diamond cubic Si [Fd-3m], (Se(Si) + O(i)) complex, most stable configuration of each charge state
functional: HSE
relaxation volume (charge 0): 15.0 Å³
slope of the formation energy with tensile biaxial strain in the (001) plane (charge 0, minimum over orientations): -135 meV/%
slope of the formation energy with tensile biaxial strain in the (001) plane (charge 0, maximum over orientations): -76 meV/%
slope of the formation energy with tensile strain under uniaxial stress along [110] (charge 0, minimum over orientations): -101 meV/%
slope of the formation energy with tensile strain under uniaxial stress along [110] (charge 0, maximum over orientations): -20 meV/%

Si2 Ti1 [Cmcm], S(i), a further low-energy site, S surrounded by 3 Si and 2 Ti, offset 1.36 Å from the closest undisplaced Si position
functional: r²SCAN
remark: rough, from a coarse k-mesh
relaxation volume: 24.7 Å³